When Ir(acac)(CO)2 adsorbed on Si-terminated IrSi(011) (axes b < a < c) (acac: acetylacetonate) is calculated with optB88-vdW//rev-vdW-DF2 (remark: the same calculation in rev-vdW-DF2 missed its lab check on binding energies), the Gibbs adsorption energy within the harmonic approximation at 200 °C and 10 Pa is -1.17 eV, the Gibbs adsorption energy within the harmonic approximation at 300 °C and 10 Pa is -0.86 eV and the Gibbs adsorption energy within the harmonic approximation at 400 °C and 10 Pa is -0.56 eV. When the gas-phase reaction VCl3(NCO) → VCl3 + NCO is calculated with a collision-limit estimate on PBE0-D3(BJ) (remark: not checked against measurements), the log10(k∞,max/s⁻¹) at 200 °C is -15.8, the log10(k∞,max/s⁻¹) at 300 °C is -9.8 and the log10(k∞,max/s⁻¹) at 400 °C is -5.7. We ran ωB97X-D3(BJ) on gaseous BaCl⁺ (singlet, cation of: barium monochloride) and found that its r(Ba-Cl) is 2.549 Å. We ran r2SCAN meta-GGA on polar orthorhombic HfO2 (space group Pca2₁) (coherent with the (111) plane of the polar phase at -2% biaxial strain, in its own most stable orientation) (remark: not checked against measurements) and found that its shortest lattice parameter of the pseudocubic cell is 4.994 Å, its intermediate-length cell edge in the pseudocubic setting is 5.027 Å and its maximum pseudocubic lattice parameter is 5.198 Å. When the solution reaction HCl + Ge(OH)3(OGeF(OH)2) → GeFCl(OH)2 + Ge(OH)4 (solvent: water) (1 molar in pure water, molecules treated as undissociated, explicit solvent omitted) is calculated with ωB97M-V/C-PCM//B3LYP-D4 (remark: checked against only a few measurements), the free-energy change ΔG from reactants to products at 25 °C is -21.1 kJ/mol. We ran RPBE//rev-vdW-DF2 on CHCHCHCHC* → CHCHCHC* + CH* on Ru(0001) (remark: not checked against measurements) and found that its ΔE_r (each adsorbed species calculated separately) is -0.12 eV. We ran vdW-DF2 on Pt(MeCp)Me3 adsorbed on bare CoSi2(111), ending in a Si-Co-Si trilayer (adsorbed without dissociation, 0.91/nm²) (remark: not checked against measurements) and found that its binding energy to the surface (negative if bound) is -0.54 eV. When a single C adatom on clean MgO(100) is calculated with HSE06+D3(BJ)//r2SCAN+rVV10 (remark: not checked against measurements), the E_ads (vs. isolated atom, negative = bound) is -2.778 eV.